r2SCAN molecular dynamics predicts that the recoil ejection of Hf from the surface of reconstructed m-HfO2(001) (initially bare) with 2.8 O→S substitutions per nm² (kick along the outward normal to the Hf atom, which has 4 Hf-O and 2 Hf-S bonds to the surface and lies 1.16 Å below the highest atom, 1.06 nm² cell at 0 K, one trajectory after a recoil of 16.98 eV, the departing fragment being the kicked atoms with any ligands that hung on them, less any that have broken away) has a μ of the departing fragment within its integration spheres at 13.77 fs of 0.00 Bohr magnetons, a μ of the departing fragment within its integration spheres at 25.47 fs of 0.00 Bohr magnetons, a μ of the departing fragment within its integration spheres at 40.96 fs of 0.00 Bohr magnetons, a μ of the departing fragment within its integration spheres at 58 fs of 0.00 Bohr magnetons, a μ of the departing fragment within its integration spheres at 72.98 fs of 0.00 Bohr magnetons and a μ of the departing fragment within its integration spheres at 93.98 fs of 0.00 Bohr magnetons.